DFT results

Formula & Space group & Theory & Remark & Highest-frequency Γ mode without LO–TO splitting [1/cm] \\
\hline
C$_{28}$H$_{16}$S$_{2}$ & P2$_{1}$/c & r2SCAN+D3(BJ) & without LO-TO splitting & 3256 \\